First-principles data

formula	case	method	remark	shortest nonbonded distance from adsorbate S to surface Cl [Å]
EtSH adsorbed on GaN(0001), with three Cl for every four top Ga atoms	0.95 intact molecules per nm²	r²SCAN+rVV10	the slab has an unscreened polarization field	3.52